isolated slab with 6 metal-atom layers built from bulk P42/nmc HfO2 in the (101) orientation, bare slab with 2 Nd replacing Hf in the second cation layer and 1 oxygen vacancy per 45 Å² in-plane cell, indices in the 3.6 × 3.6 × 5.2 Å basis / PBEsol on r²SCAN+rVV10 geometries (remark: the same calculation in r2SCAN+rVV10 missed its lab check; the doped film is only metastable; includes the doped film's leaving its phase with the dopants in the middle) / segregation energy from the film's middle (negative if favorable): 0.035 eV per Nd